Calculated properties

[rev-vdW-DF2] bond scission of adsorbed CH₂C(O)CHC(CH₂)O that gives CH₂C(O)CHC(CH)O* and H* on rhodium (100) (remark: this method missed its lab check): Ea from the adsorbed reactant = 0.77 eV
[optB88-vdW//rev-vdW-DF2] CH₃CH₂I* → CH₃CHI* + H* on Ir(111) with 1.9 hfac ligands per nm² preadsorbed, 1.61 nm² cell, hfac: hexafluoroacetylacetonate (remark: the same calculation in rev-vdW-DF2 missed its lab check on clean surfaces' barriers): Ea from the adsorbed reactant = 0.87 eV, Ea,rev (from separately adsorbed products) = 0.61 eV
[r2SCAN+rVV10//rev-vdW-DF2] reaction MoO2(acac)2* → MoO2(CH3C(O)CHC(CH2)O)(acac)* + H* on Mo(321) precovered with 1.2 acac per nm², 1.67 nm² cell, acac: acetylacetonate (remark: the same calculation in rev-vdW-DF2 missed its lab check on clean surfaces' barriers): Ea from the adsorbed reactant = 1.03 eV, ETS − E(gas-phase reactant) = -5.96 eV
[optB88-vdW//rev-vdW-DF2] reaction Ru(PhEt)(chd)* → Ru(chd)* + PhEt* on Ru(10-15) precovered with 11.8 H per nm², 1.69 nm² cell, PhEt: ethylbenzene, chd: 1,3-cyclohexadiene (remark: the same calculation in rev-vdW-DF2 missed its lab check on clean surfaces' barriers; an adsorbate's ring lies on the surface, and has nearly left its metal; the barrier may be too high, as the path starts above the reactants' lowest state): Ea from the adsorbed reactant = 0.39 eV
[rev-vdW-DF2] reaction Mo((CH3)3CN)2(CH3NCH2)(N(CH3)2)* → Mo((CH3)3CN)2(N(CH3)2)* + CH3NCH2* on Mo/Si-terminated tetragonal MoSi2(110) (remark: this method missed its lab check; the barrier may be too low, as DFT didn't follow the whole path): Ea from the adsorbed reactant = 0.41 eV
[optB88-vdW//rev-vdW-DF2] reaction AlH(N(CH3)2)2* → AlH(N(CH3)2)* + N(CH3)2* on Al/Cu-terminated θ-CuAl2(101) (remark: the same calculation in rev-vdW-DF2 missed its lab check): Ea from the adsorbed reactant = 0.59 eV, ETS − E(gas-phase reactant) = -1.81 eV
[optB88-vdW//rev-vdW-DF2] cleavage of Si₂Cl₆* into SiCl₂SiCl₃* and Cl* on NiSi(111) with Ni/Si termination and 1.9 preadsorbed EtCp per nm², 1.54 nm² surface supercell (remark: the same calculation in rev-vdW-DF2 missed its lab check on clean surfaces' barriers; the barrier may be too low, as DFT didn't follow the whole path): Ea from the adsorbed reactant = 0.57 eV, ETS − E(gas-phase reactant) = -0.27 eV
[optB88-vdW//rev-vdW-DF2] the reaction CHNH* → CH* + NH* on Al/Ru-terminated RuAl(110) (remark: the same calculation in rev-vdW-DF2 missed its lab check): Ea from the adsorbed reactant = 0.82 eV
[RPBE//rev-vdW-DF2] reaction tmeda* → CH3N(CH2)CH2CH2N(CH3)CH3* + H* on Al-terminated NiAl(100), tmeda: tetramethylethylenediamine: Ea from the adsorbed reactant = 1.35 eV, ETS − E(gas-phase reactant) = 1.18 eV